First-principles data

At the r²SCAN level, a Ga atom (bonded to 4 O; 3.34 Å from the defect) at an O vacancy (charge 0; the missing O was bonded to 1 In and 2 Ga; nearest metals Ga at 1.3 Å, Ga at 1.4 Å, In at 2.6 Å, Ga at 3.3 Å and In at 3.7 Å) in a-InGaO (In:Ga = 1:5) (remark: not checked against measurements; a learned potential made the glass; with the core hole its sign may differ) shows an initial-state Ga 1s core-level shift (CLS) from the mean Ga binding energy in the defect-free film of 0.09 eV and a change in the atom's initial-state Ga 1s binding energy on introducing the defect of -0.01 eV. According to r²SCAN, a Ga atom (bonded to 5 O; to 4 O without the defect; 3.79 Å from the defect) at interstitial H (charge -1; as H on metal; nearest metals Ga at 1.5 Å, Zn at 2.1 Å, Ga at 2.7 Å, Zn at 2.9 Å and Ga at 3.1 Å) in a-GaZnO (Ga:Zn = 1:1) (remark: not checked against measurements; a learned potential made the glass; usually not the lowest form at this charge; without the cell's charged background, about 0.2 eV higher per unit of positive charge; with the core hole its sign may differ) has an initial-state Ga 1s core-level shift (CLS) from the mean Ga binding energy in the defect-free film of -0.11 eV and a change in the atom's initial-state Ga 1s binding energy on introducing the defect of -0.11 eV. According to r²SCAN, a Ga atom (with a share of the trapped electrons; neighbours O at 1.91, 1.93 and 1.94 Å; nearest metal Zn at 2.54 Å; 1.44 Å from the defect) at an O vacancy with one H 2.1 Å away (charge -1; as H on metal; the missing O was bonded to 1 Ga and 2 Zn; the metals nearest to the vacant site are Ga at 1.4 Å, Zn at 1.7 Å, Zn at 1.7 Å, Zn at 2.9 Å and Ga at 3.2 Å) in a-GaZnO (Ga:Zn = 1:5) (remark: not checked against measurements; a learned potential made the glass; metals trap two of the electrons, and in HSE06 such forms are almost never as stable as charge +1; without the cell's charged background, about 0.2 eV higher per unit of positive charge; with the core hole its sign may differ) has an initial-state Ga 1s core-level shift (CLS) from the mean Ga binding energy in the defect-free film of 0.16 eV and a change in the atom's initial-state Ga 1s binding energy on introducing the defect of 0.27 eV. At the r²SCAN level, a Ga atom (bonded to 4 O; 3.28 Å from the defect) at an O vacancy with one H 2.5 Å away (charge -1; as H on metal; the missing O was bonded to 3 Ga; the metals nearest to the vacant site are Ga at 1.1 Å, Ga at 1.6 Å, Ga at 2.5 Å, Ga at 3.1 Å and Ga at 3.4 Å) in non-crystalline Ga$_{2}$O$_{3}$ (remark: not checked against measurements; a learned potential made the glass; metals trap two of the electrons; without the cell's charged background, about 0.2 eV higher per unit of positive charge; with the core hole its sign may differ) shows an initial-state Ga 1s core-level shift (CLS) from the mean Ga binding energy in the defect-free film of 0.03 eV and a change in the atom's initial-state Ga 1s binding energy on introducing the defect of 0.13 eV. According to r²SCAN, a Ga atom (bonded to 5 O; 3.71 Å from the defect) at interstitial H (charge -1; as H on metal; nearest metals Ga at 1.6 Å, In at 1.9 Å, Ga at 2.9 Å, In at 3.3 Å and Ga at 3.4 Å) in amorphous In-Ga-Zn oxide (In:Ga:Zn = 2:3:1) (remark: not checked against measurements; a learned potential made the glass; usually not the lowest form at this charge; includes a lasting rearrangement of the glass; without the cell's charged background, about 0.2 eV higher per unit of positive charge; with the core hole its sign may differ) has an initial-state Ga 1s core-level shift (CLS) from the mean Ga binding energy in the defect-free film of -0.30 eV and a change in the atom's initial-state Ga 1s binding energy on introducing the defect of 0.13 eV. According to r²SCAN, a Ga atom (bonded to 4 O; 2.44 Å from the defect) at interstitial H (charge -1; as a hydroxyl; nearest metals Ga at 2.4 Å, Ga at 2.5 Å, Ga at 2.6 Å, Ga at 2.6 Å and In at 2.8 Å) in amorphous In-Ga oxide (In:Ga = 1:2) (remark: not checked against measurements; a learned potential made the glass; metals trap two of the electrons, and in HSE06 such forms are almost never as stable as charge +1; includes a lasting rearrangement of the glass; without the cell's charged background, about 0.2 eV higher per unit of positive charge; with the core hole its sign may differ) has an initial-state Ga 1s core-level shift (CLS) from the mean Ga binding energy in the defect-free film of -0.61 eV and a change in the atom's initial-state Ga 1s binding energy on introducing the defect of -0.19 eV. At the r²SCAN level, a Ga atom (bonded to 4 O and 1 H; to 4 O without the defect; 1.74 Å from the defect) at interstitial H (charge -1; as H on metal; nearest metals Zn at 1.6 Å, Ga at 1.7 Å, Zn at 3.0 Å, Ga at 3.2 Å and In at 3.3 Å) in amorphous phase of InGaZnO$_{4}$ (3 K/ps quench) (remark: not checked against measurements; a learned potential made the glass; usually not the lowest form at this charge; without the cell's charged background, about 0.2 eV higher per unit of positive charge; with the core hole its sign may differ) shows an initial-state Ga 1s core-level shift (CLS) from the mean Ga binding energy in the defect-free film of -0.10 eV and a change in the atom's initial-state Ga 1s binding energy on introducing the defect of -0.25 eV. At the r²SCAN level, a Ga atom (bonded to 4 O; 3.63 Å from the defect) at interstitial H (charge -1; as a hydroxyl; nearest metals Ga at 2.4 Å, Ga at 2.4 Å, Ga at 2.6 Å, Ga at 2.9 Å and Ga at 3.0 Å) in amorphous Ga-Zn oxide (Ga:Zn = 2:1) (remark: not checked against measurements; a learned potential made the glass; metals trap two of the electrons; includes a lasting rearrangement of the glass; without the cell's charged background, about 0.2 eV higher per unit of positive charge; with the core hole its sign may differ) shows an initial-state Ga 1s core-level shift (CLS) from the mean Ga binding energy in the defect-free film of -0.18 eV and a change in the atom's initial-state Ga 1s binding energy on introducing the defect of -0.10 eV.